OH-terminated α-cristobalite SiO2(101) bearing 4.9 single Si–OH groups per square nanometer, N atom (in C16H36MgN4; bonded to 2 C and Mg; one of 2 alike) of reacted bis(N,N'-diisopropylacetamidinato)magnesium (turned into C16H36MgN4 (with H2 from the slab, on O)), coverage = 0.61/nm2 / r2SCAN+rVV10 (remark: other products may be lower) / minimum N–C bond length 1.32 angstrom / longest N-C bond distance 1.47 angstrom / bond distance R(N–Mg) 2.16 angstrom / height along the surface normal, measured from the adsorbate-free slab's topmost heavy atom 2.2 angstrom
fluorinated α-Al2O3 (0001) surface with an F coverage of 10.2 nm⁻², reaction Al(OCH3)2* + F* + CH3OH(g) → Al(OCH3)3* + HF(g) at a top Al atom (originally bonded to 3 F and 3 O), reconstructed surface, 1.37 nm² cell / ωB97M-V//r2SCAN+rVV10 (remark: not checked against measurements; the starting site has a lower form; the surface has many rebuilt forms, and lower ones may exist) / reaction energy ΔE for taking up the ligand 0.04 eV
low-density amorphous InGaZnO4 (5.24 g/cm³), In atom (bonded to 5 O; 3.65 Å from the defect) at an O vacancy holding two H (charge 0; as two H on metals; the missing O was bonded to 2 Ga and 2 Zn; nearest metals Ga at 1.8 Å, Zn at 2.1 Å, Ga at 2.7 Å, Zn at 2.7 Å and Zn at 3.6 Å) / DFT-r2SCAN (remark: not checked against measurements; a learned potential made the glass; includes a lasting rearrangement of the glass; with the core hole its sign may differ) / initial-state contribution to the In 1s binding energy shift from the average over In atoms in the defect-free film -0.27 eV / initial-state In 1s core-level shift (CLS) from the same atom's binding energy in the pristine structure -0.06 eV
unsupported 4-cation-layer Hf0.5Zr0.5O2 (110) slab cleaved from the tetragonal P42/nmc phase, Miller indices refer to a 3.6 × 3.6 × 5.2 Å cell, alternating Hf and Zr planes, clean surfaces, symmetry-constrained / HSE06 on r2SCAN+rVV10 geometries (remark: not checked against measurements; keeps its phase only while its symmetry is held; the k-mesh can miss a band edge) / depth of the bulk conduction band minimum below the mean vacuum level of the two faces 3.11 eV
GaN, Sn atom occupying a Ga lattice site (Sn(Ga)), q = +1, defect density 1×10²⁰ cm⁻³, without phonon-carrier scattering, orientational average / r2SCAN + T-matrix and Boltzmann transport (remark: this method missed its lab check on dopants that give free carriers; the defect's scattering is probably a little low) / lattice thermal conductivity κL at 200 K 240 W/mK / lattice thermal conductivity κL at 400 K 122 W/mK / lattice thermal conductivity κL at 600 K 83.8 W/mK
substitutional Zn on the W site in freestanding 2H-WS2 monolayer / DFT-HSE06 / maximum stable defect charge q_max 1 e / q_min (stable charge states) -1 e
surface reaction AlH3Cl(ads) + WO2Cl(ads) → WHO2Cl(ads) + AlH2Cl(ads) on W(110) / r2SCAN+rVV10//rev-vdW-DF2 (remark: the same calculation in rev-vdW-DF2 missed its lab check) / activation energy Ea (reference: reactants adsorbed separately) 0.60 eV
cubic-derived (Fm-3m) ZrO2 (111) film with 5 layers of metal ions and vacuum on both sides, in-plane lattice relaxed, with areas as cut, bare, held to its symmetry / PBEsol on r2SCAN+rVV10 geometries (remark: not checked against measurements) / parent-crystal ΔE vs. bulk monoclinic (P21/c) 143.3 meV per cation